First-principles data

Formula & Space group & Case & Functional & Remark & Result \\
\hline
NbWS3Te & P3m1 & 2 + 2 superlattice & LDA & doubtful & near-Fermi-level density of states (DOS, window half-width ≈ 0.4 eV) 0.453 states/eV per atom \\
bismuth antimonide (BiSb) & P21/m, no. 11 & 4 + 4 superlattice & PBEsol & doubtful: differences from other cells or methods may come from unequal k-meshes, smearings or other settings & near-Fermi-level density of states (DOS, window half-width ≈ 0.4 eV) 0.210 states/eV per atom \\
SbNbCS & Imm2, no. 44 & - & SevenNet-0 (machine-learned potential) & doubtful: it relaxed to a cell whose proportions differ from the given one's by over 8% & volume per atom 18.9 Å³ per atom \\
ZrNbN2 & P-6m2, no. 187 & - & PBE & - & volume per atom 11.4 Å³ per atom \\
GaAlO3 & Cm, no. 8 & - & revPBE & - & direction-averaged hole mass m_h (harmonic mean) 3.930 m0 \\
Sc4AlGaN6 & Pmmn & 2 + 2 superlattice & PBE & - & m_e* 0.35 m0 \\
KNaH2O2 & Pm, no. 6 & - & PBEsol+D3(BJ) & doubtful & direction-averaged hole mass m_h (harmonic mean) 1.482 m0 \\
Hg2TeSe & P3m1, no. 156 & - & PBEsol & - & volume per atom 31.8 Å³ per atom \\
Ti2Pt2GeSi & P-4m2 & - & WC & doubtful & m_e* 0.56 m0 \\
ZnGeAsP & I212121, no. 24 & 1 + 1 superlattice & r2SCAN & doubtful & m_e* 0.21 m0 \\
LaLuY2O6 & P3m1, no. 156 & 1 + 1 superlattice & PBEsol & doubtful & m_e* 1.66 m0 \\
Ti2PBr & P-6m2, no. 187 & - & PBE & - & formation enthalpy -0.85 eV/atom \\
InGaSSe & - & 2D sheet, two layers, turned 180°, Se over a hollow & PBE+D3(BJ) & - & cell parameter a 3.807 Å; mean nearest-neighbour distance 2.513 Å; distance between the outermost atomic planes 13.06 Å; center-to-center interlayer distance 8.015 Å \\
Ba2AsPBr2 & P1, no. 1 & 1 + 1 superlattice & WC & doubtful: it includes the strain energy of another functional's geometry & formation enthalpy -1.14 eV/atom \\
La2BiO2 & I4/mmm & - & PBEsol & - & formation enthalpy -2.76 eV/atom \\
LiAlS2 & P3m1 & - & HSE06 & - & calculated energy band gap 2.56 eV \\